cubic MgSc₂O₄ in Fd3̄m, No. 227 | AFQMC on the volume (against r2SCAN) | correction by AFQMC to the volume: -0.2 %
Fr2Te in P63/mmc | AFQMC on the volume (against r2SCAN+rVV10) | correction by AFQMC to the volume: -0.6 %
MgW2N4 in R-3m | AFQMC on the volume (against r2SCAN) | correction by AFQMC to the volume: -0.7 %